Simulation summary

C2(ads) on nitrogen-terminated ε-TaN(10-11) / rev-vdW-DF2 / shortest adsorbate-to-substrate C–Ta bond distance 2.14 Å / internal C-C bond length of the adsorbate 1.31 Å